First-principles data

CaCdO₂ (R3̄m)
functional: r2SCAN
magnetic moment per atom: 0.00 μB per atom

MgAl₆O₁₀ (Cm)
functional: r2SCAN
magnetic moment per atom: 0.00 μB per atom